{"compound": "TaMoS2Se2", "space_group": "P-6m2", "system": "As substituting for S, 1 in 8", "method": "PBE+D3(BJ)", "electronic density of states near the Fermi level (within about 0.4 eV) [states/eV per atom]": 0.414}
{"compound": "NbMoSSe3", "space_group": "P3m1", "system": "P substituting for S (next to 3 Nb), 1 in 6", "method": "PBE+D3(BJ)", "electronic density of states near the Fermi level (within about 0.4 eV) [states/eV per atom]": 0.383}
{"compound": "NbGe2", "space_group": "P3212", "system": "neutral Nb-on-Ge antisite, 27-atom cell", "method": "WC", "electronic density of states near the Fermi level (within about 0.4 eV) [states/eV per atom]": 0.387}
{"compound": "Fe2PtPd intermetallic", "space_group": "#65", "system": "Au atom occupying a Pd lattice site, dopant: Au, 25%", "method": "DFT (LDA)", "electronic density of states near the Fermi level (within about 0.4 eV) [states/eV per atom]": 0.794, "degree of spin polarisation around EF [%]": -51.16, "total spin magnetic moment of the cell [Bohr magnetons]": 25.63, "maximum local spin moment [Bohr magnetons]": 2.826}
{"compound": "mercury barium copper oxide (HgBa2CuO4)", "space_group": "#123", "system": "Bi atom occupying a Hg lattice site, 1/4 substitution", "method": "PBEsol+U", "electronic density of states near the Fermi level (within about 0.4 eV) [states/eV per atom]": 0.162}
{"compound": "HfCrFe2 intermetallic", "space_group": "#123", "method": "DFT (r2SCAN)", "electronic density of states near the Fermi level (within about 0.4 eV) [states/eV per atom]": 1.030}
{"compound": "Ni7Pt intermetallic", "space_group": "#225", "method": "DFT-PBE", "electronic density of states near the Fermi level (within about 0.4 eV) [states/eV per atom]": 1.526, "degree of spin polarisation around EF [%]": -63.17, "maximum local spin moment [Bohr magnetons]": 0.759}
{"compound": "TaWMoAs2P", "space_group": "#8", "method": "DFT-PBE", "electronic density of states near the Fermi level (within about 0.4 eV) [states/eV per atom]": 0.463, "ΔE_mix vs. Amm2 TaWMoP3 and Amm2 TaWMoAs3 [meV/atom]": 22.13}